First-principles data

Task: estimate the r2SCAN+rVV10 result for the reaction Si-C + CH3OH → Si-OCH3 + H-C of one molecule with one Si-C bond in hydrogenated amorphous silicon carbide (SiC:H) with 42% H (modelled as Si40C44H60) (at one 1.86 Å bond picked as typical, with the attacked Si bonded to 1 H and 3 C, and the leaving C to 4 Si at angles of 95°, 104° and 109° to the bond) (remark: barely checked against measurements; the glass is a bond-switching model; probably about 0.2 eV too low, to judge by coupled cluster on molecules).
Answer: transition state energy ETS (referenced to the free gas and pristine glass) 2.75 eV and barrier height from the molecule's lowest-energy configuration adjacent to the bond 2.33 eV

Q: What does ωB97M-V/SMD//B3LYP-D4 give for the second intermediate in the aqueous cleavage of the Si-N bond of Si(NHSiH3)(NH2)2-NHSiH3 (a cluster model of silicon nitride) by OH⁻ with N(CH3)4⁺ (3 further explicit waters, etchant at 1 mol/L, its parts already together, associative path; at this point: adduct)?
A: The WBI(Si–N_leaving) is 0.72, the central Si atomic charge (IAO) is 1.71 e, the q_IAO(leaving N) is -1.18 e and the Si–O Wiberg index for the newly created bond is 0.58.

Task: estimate the DD-PBE0 on HSE06 geometries result for a Ti-on-Hf substitution (Ti_Hf) in HfSiO4 (I41/amd, tetragonal) (charge -2, spin 1, about Cs symmetry, nucleus: Si with 4 O at 1.60 to 1.63 Å, 3.53 Å from the atom with the most spin) (remark: the isotropic part lacks core polarization).
Answer: ²⁹Si isotropic hyperfine coupling constant -3.46 MHz and A_dip(²⁹Si) (A∥ = A_iso + 2A_dip) 0.36 MHz

Task: estimate the r2SCAN+rVV10 result for a surface Ru atom (bonded to 9 Ru, and to 2 C of the adsorbate; 0.1 Å above the adsorbate-free surface's top heavy atom) beside intact adsorbed Mo(C6H6)2 on bare Ru(0001) (coverage 0.99 per nm²) (remark: partly dissociated, with a bond stretched by over 18%; at best metastable, as a reacted form is lower).
Answer: length of the shortest ruthenium–ruthenium bond 2.63 Å, maximum Ru–Ru bond length 2.78 Å, shortest Ru(surface)–C(adsorbate) bond length 2.17 Å and largest Ru(surface)–C(adsorbate) bond distance 2.42 Å

Q: What does r2SCAN molecular dynamics give for a recoiling Se atom in WSe2 (2H polytype, bonded to 3 W, 150-atom cell at 0 K, at r2SCAN+rVV10's lattice, kicked about 3° off [000-1], 128° from pointing at a bonded neighbour, on a line that passes 0.2 Å from the W atom 4.9 Å ahead) (remark: not checked against measurements; run without spin, though a magnetic state lies lower)?
A: The stored energy E_stored of the relaxed displacement damage from a primary knock-on atom of 46.9 eV is 8.13 eV.

Task: estimate the LAK on r2SCAN geometries result for an O atom (bonded to 3 In; to 4 In without the defect; 2.35 Å from the defect) at an O vacancy (charge +2; the missing O was bonded to 3 In and 1 Zn; nearest metals In at 2.3 Å, In at 2.5 Å, In at 2.6 Å, In at 2.8 Å and Zn at 2.9 Å) in amorphous In-Zn oxide (In:Zn = 2:1) (remark: such values missed their lab check; a learned potential made the glass; includes a lasting rearrangement of the glass).
Answer: ¹⁷O C_Q 6.21 MHz

Task: estimate the TASK on r2SCAN+rVV10 geometries result for a shorted capacitor of tetragonal (P4mm) PbTiO3 (001) on SrO-ended SrRuO3(001) and under Ag(001) (17 cation planes thick, ending in TiO2, cubic perovskite SrRuO3 and fcc Ag strained to fit the film, abrupt single-domain model, polarized away from the top interface) (remark: the same calculation in HSE06 missed its lab check; the top electrode is strained by up to 5.0%; sensitive to the k-mesh; carriers spilled into the film in r2SCAN+rVV10, so barriers and fields reflect a pinned band edge, not the interface).
Answer: n-type SBH (polarization away from the interface) 1.05 eV, electron SBH at the interface on the head side of the polarization vector -0.39 eV, hole Schottky barrier height with polarization pointing away from the interface 1.43 eV and hole Schottky barrier height with polarization pointing toward the interface 2.87 eV

Q: What does PBEsol on HSE06 geometries give for substitutional Mn in C (carbon) (Fd-3m) (charge 0, spin 1/2, about D2d symmetry, nucleus: Mn with 12 C at 1.76 to 2.57 Å, part of the defect and with the most spin) (remark: transition-metal guests' couplings missed their lab check; the orbital term is left out, and may be large)?
A: The ⁵⁵Mn isotropic hyperfine coupling constant is -43.1 MHz and the dipolar part T of the ⁵⁵Mn hyperfine interaction (A∥ = a_iso + 2T) is 124 MHz.

Task: estimate the PBEsol (partly with r2SCAN force constants) + T-matrix and Boltzmann transport result for a Mn-on-Zn substitution (Mn_Zn) in ZnInGaO4 (R3m, rhombohedral) (ordered structure, charge state +3, 2 unpaired electrons, free-carrier scattering neglected, defect concentration 1 × 10²⁰ cm⁻³) (remark: the same calculation in r2SCAN missed its lab check on dopants that give free carriers; leaves out scattering by the defect's spin or reorientation; the real, disordered material conducts heat much less well).
Answer: avg. phonon-defect scattering rate (ΔM only, f = 0.5 THz) 0.00015 ns⁻¹, avg. phonon-defect scattering rate (ΔM only, f = 1 THz) 0.0026 ns⁻¹, avg. phonon-defect scattering rate (ΔM only, f = 1.5 THz) 0.016 ns⁻¹, avg. phonon-defect scattering rate (ΔM only, f = 2 THz) 0.066 ns⁻¹, avg. phonon-defect scattering rate (ΔM only, f = 3 THz) 0.96 ns⁻¹ and avg. phonon-defect scattering rate (ΔM only, f = 4 THz) 3.5 ns⁻¹

Q: What does DFT-LDA give for Pca2₁ Hf0.5Zr0.5O2 with 6.25% Ca on cation sites, compensated by vacancies on 3.12% of O sites (-2% biaxially strained (001) film, disorder represented by a single Hf15Zr15Ca2O62 SQS, concerted polarization flip via Pbcm as the oxygens pass between cations from one side of their plane to the other) (remark: not checked against measurements)?
A: The ΔEsw (switching barrier) is 121.8 meV per formula unit, the E_reversed − E_initial (dopants fixed in place) is 1.4 meV per formula unit and the half the switched polarization along c is 65.1 μC/cm2.

Q: What does r2SCAN meta-GGA give for an O atom (bonded to 1 Ga and 2 Zn; 3.22 Å from the defect) at an O vacancy (charge +2; the missing O was bonded to 1 Ga and 3 Zn; nearest metals Zn at 2.2 Å, Zn at 2.3 Å, Zn at 2.3 Å, Ga at 2.7 Å and Zn at 3.2 Å) in amorphous In-Ga-Zn-O (In:Ga:Zn = 1:1:2) (remark: not checked against measurements; a learned potential made the glass; without the cell's charged background, about 0.2 eV higher per unit of positive charge; with the core hole its sign may differ)?
A: The O 1s binding energy shift without final-state effects, relative to the O average in the defect-free film is 0.34 eV and the ΔEB(O 1s, initial state) with respect to the same site in the defect-free cell is 0.41 eV.

Task: estimate the optB86b-vdW on r2SCAN geometries result for Ca diffusion via vacancies in TaB2 (P6/mmm, hexagonal) (substitutional on the Ta site, paired with V_Ta) (remark: not checked against measurements; activation energies built on it missed their lab check).
Answer: activation energy for migration within the (001) plane 6.35 eV, upper-bound activation energy for migration in three dimensions 9.27 eV and energy of the highest solute–vacancy exchange transition state above the lowest-energy solute–vacancy pair 4.91 eV

Q: What does r2SCAN+rVV10 give for the etch step (*Si)SiF3 + Br(g) → *Si• + SiBrF3(g) (Br• breaking the last Si-Si back bond; once the site has reacted with 2 F2) on F-terminated Si(111) with one F per top-layer Si atom (1.15 nm^2 surface supercell) (remark: an adsorbed atom starts beneath the surface)?
A: The zero-point energy contribution to the activation energy from the adsorbed state is -0.02 eV.

Task: estimate the HSE06 hybrid DFT result for polar o-phase HfO2 (Pca21, No. 29) with Se at an anion-site fraction of 6.25% (zero stress, Hf32O60Se4 supercell, single domain, axis 1 ∥ long axis, axis 3 ∥ P (fluorite reference)) (remark: not checked against measurements).
Answer: elastic modulus C11 333 GPa, elastic modulus C22 316 GPa, elastic modulus C33 325 GPa, elastic modulus C23 126 GPa, elastic modulus C13 101 GPa and elastic modulus C12 169 GPa

Q: What does optB86b-vdW on r2SCAN geometries give for Cr diffusion via vacancies in Ru2Al3 (I4/mmm, tetragonal) (substitutional on the Ru site, paired with V_Ru) (remark: not checked against measurements; an upper bound; activation energies built on it missed their lab check)?
A: The activation energy for migration within the (001) plane is 2.99 eV, the upper-bound activation energy for migration in three dimensions is 6.23 eV and the energy of the highest solute–vacancy exchange transition state above the lowest-energy solute–vacancy pair is 2.70 eV.

Task: estimate the rev-vdW-DF2 result for SiHCl2 on Ni/Si-terminated NiSi(111) at an initial Ni adatom coverage of 7.8 × 10¹⁴ cm⁻² (cell cross-section 1.16 nm^2) (remark: this method missed its lab check on clean surfaces; an adsorbed state may be short-lived).
Answer: E_form (ref. HCl(g), SiH4(g), H2(g)) -3.45 eV and E_ads − E_ads(clean surface), positive if weaker -0.79 eV